Compound; Symmetry; Functional; Remark; ε(0); expt.
BaSWO6; P3; r2SCAN; -; 14.4; -
AuInTi; F-43m; PBEsol; doubtful; 31.0; -
O3Sc2; C2/m; r2SCAN; -; 18.8; O3Sc2 (phase not stated): static permittivity 14 (single crystal, 298 K, 50 Hz to 50 kHz)
As3B4P; P-43m; AM05; doubtful; 9.9; -